Simulation summary

transition-state theory on ωB97M-V//r2SCAN+rVV10 predicts that tetrakis(dimethylamido)hafnium adsorbed on a full inhibitor layer of butanoic acid (bound by nPrCOOH + OH* → C4H7O2* + H2O; 3.4 per nm²) on amorphous SiO₂ with 4.1 OH/nm² (1.45 nm² cell, gas at 10 Pa) (remark: not checked against measurements; one patch of a glass that a learned potential made; the slab has a lower form; with estimated vibrations) has a log10 θ_mol,eq (fractional, non-reactive) at 250 °C of -6.7.
transition-state theory on r2SCAN+rVV10 gives tetrakis(ethylmethylamido)hafnium adsorbed on O-precovered Ru(0001) (θ = 0.25 ML, hcp hollows, 2×2 structure) (1.01 nm² cell, gas at 10 Pa) (remark: not checked against measurements; crowded by its periodic images) a log10 θ_mol,eq (fractional, non-reactive) at 250 °C of 0.0.
transition-state theory on optB88-vdW//r2SCAN+rVV10 gives dichlorobis(cyclopentadienyl)hafnium adsorbed on amorphous Si3N4 with 4.3 NH2 and 4.3 NH per nm² (1.16 nm² cell, gas at 10 Pa) (remark: not checked against measurements; one patch of a glass that a learned potential made; the reference surface relaxed to a lower form; the slab has a lower form) a log10 θ_mol,eq (fractional, non-reactive) at 250 °C of -4.4.
transition-state theory on optB88-vdW//r2SCAN+rVV10 predicts that HfCl4 adsorbed on a full inhibitor layer of butyl(dimethylamino)dimethylsilane (bound by SiMe2(nBu)(NMe2) → SiC8H20N* + ½ H2; 2.0 per nm²), less one molecule per cell, on bare tungsten(110) (1.48 nm² cell, gas at 10 Pa) (remark: not checked against measurements; it binds more strongly between the inhibitors; with estimated vibrations) has a log10 θ_mol,eq (fractional, non-reactive) at 250 °C of -6.6.
transition-state theory on r2SCAN+rVV10 gives Mo(CO)6 adsorbed on a full inhibitor layer of hexanethiol (bound by HexSH + OH* → C6H13S* + H2O; 4.5 per nm²), less one molecule per cell, on amorphous Al₂O₃ with 7.2 OH/nm² (1.11 nm² cell, gas at 10 Pa) (remark: not checked against measurements; one patch of a glass that a learned potential made; the slab has a lower form; with estimated vibrations) a log10 θ_mol,eq (fractional, non-reactive) at 250 °C of -8.1.